Calculated properties

HSE06 predicts that an O vacancy with 2 N in place of 2 O beside it near the interface of amorphous SiO2 on amorphous InGaZnO4 (model 2) (1.3 Å into the amorphous InGaZnO4 from interface 2) (remark: one site in one model; shallow levels aren't counted; a nearby site is lower; a lower state of another sort isn't counted; the defect moves or rebonds away from this site; includes a wider rearrangement of the stack) has a stable charge state at the VBM of amorphous InGaZnO$_{4}$ of 4 e and a stable charge state at the CBM of amorphous InGaZnO$_{4}$ of 0.00 e.
TASK gives V_O–S complex near the a-Al$_{2}$O$_{3}$/a-InGaZnO$_{4}$ interface (a-InGaZnO$_{4}$ side of interface 1, d = 6.4 Å) (remark: one site in one model; shallow levels aren't counted; its depth differs with its charge) a stable charge state at the VBM of amorphous InGaZnO$_{4}$ of 2 e and a stable charge state at the CBM of amorphous InGaZnO$_{4}$ of 0.00 e.